Within r2SCAN+rVV10, P-3m1 Sb2Te(0001) on Pnma BaCu2Se2(101) is found to have a minimum interfacial distance of 2.63 Å and an interfacial dipole shift of -0.01 eV.
Within r2SCAN+rVV10, ferroelectric orthorhombic HfO2 (110) deposited on trigonal BeF2 (10-10) is found to have a minimum interfacial distance of 1.53 Å.
monoclinic ZrTe3 (10-1) deposited on rhombohedral BiAlO3 (11-20) was studied in r2SCAN+rVV10, where its minimum interfacial distance equals 1.98 Å.
Within r2SCAN+rVV10, TaN (10-10) (P-62m) deposited on trigonal BeF2 (10-10) is found to have a minimum interfacial distance of 1.66 Å.
Within r2SCAN+rVV10, C49 ZrSi2 (010) deposited on monoclinic NbSe3 (001) is found to have a minimum interfacial distance of 2.55 Å.
Within r2SCAN+rVV10, tetragonal TaP (001) deposited on K2NiF4-type Ba2ZrS4 (001) is found to have a minimum interfacial distance of 2.95 Å and an interfacial dipole shift of 0.75 eV.
Within r2SCAN+rVV10, F-43m GaSb(100) on Pa-3 PtAs2(100) is found to have a minimum interfacial distance of 2.55 Å.
monoclinic MoTe2 (001) deposited on rhombohedral CuRhO2 (10-14) was studied in r2SCAN+rVV10, where its minimum interfacial distance equals 3.15 Å and its interfacial dipole shift equals -1.25 eV.
SiO2 (110) (I-42d) deposited on monoclinic ZrSe3 (001) was studied in r2SCAN+rVV10, where its minimum interfacial distance equals 3.17 Å.
cubic SiC2N4 (110) deposited on inverse perovskite K3AuO (110) was studied in r2SCAN+rVV10, where its minimum interfacial distance equals 1.30 Å.
hexagonal LaGa2 (10-12) deposited on SiC (100) (F-43m) was studied in r2SCAN+rVV10, where its minimum interfacial distance equals 2.02 Å.
hexagonal CuS (0001) deposited on trigonal HfS2 (0001) was studied in r2SCAN+rVV10, where its minimum interfacial distance equals 2.39 Å and its interfacial dipole shift equals -0.11 eV.
hexagonal MoN (10-10) deposited on rock-salt NiO (100) was studied in r2SCAN+rVV10, where its minimum interfacial distance equals 1.89 Å.
Within r2SCAN+rVV10, tetragonal NbAs (001) deposited on rhombohedral Al4C3 (0001) is found to have a minimum interfacial distance of 2.95 Å and an interfacial dipole shift of 0.33 eV.
NaCl-type PaN (111) deposited on 4H SiC (0001)A was studied in r2SCAN+rVV10, where its minimum interfacial distance equals 2.23 Å and its interfacial dipole shift equals -2.79 eV.
Within r2SCAN+rVV10, Pbam Y4C5(010) on P63mc GaN(0001)A is found to have a minimum interfacial distance of 2.03 Å and an interfacial dipole shift of -0.41 eV.
Within r2SCAN+rVV10, cubic BAs (100) deposited on tetragonal LaOCl (001) is found to have a minimum interfacial distance of 2.13 Å.
γ-Ca2GeO4 (100) deposited on tetragonal PdSe (110) was studied in r2SCAN+rVV10, where its minimum interfacial distance equals 2.98 Å and its interfacial dipole shift equals -0.55 eV.
Within r2SCAN+rVV10, A15 W (111) deposited on rhombohedral Sb2TeSe2 (0001) is found to have a minimum interfacial distance of 2.76 Å and an interfacial dipole shift of -0.21 eV.
Within r2SCAN+rVV10, I41md TaP(001) on Fm-3m RbI(100) is found to have a minimum interfacial distance of 3.52 Å and an interfacial dipole shift of 0.45 eV.
hexagonal CuS (0001) deposited on orthorhombic InGaN2 (010) [wurtzite (10-10)] was studied in r2SCAN+rVV10, where its minimum interfacial distance equals 2.00 Å and its interfacial dipole shift equals 0.91 eV.
Within r2SCAN+rVV10, TaN (10-10) (P-62m) deposited on monoclinic Ba2ZnO3 (010) is found to have a minimum interfacial distance of 2.02 Å and an interfacial dipole shift of 4.67 eV.
Within r2SCAN+rVV10, hexagonal SrAg5 (11-21) deposited on trigonal SiO2 (10-10) is found to have a minimum interfacial distance of 2.30 Å.
Within r2SCAN+rVV10, I4/mmm Sr2TiO4(001) on F-43m SiC(100) is found to have a minimum interfacial distance of 1.61 Å.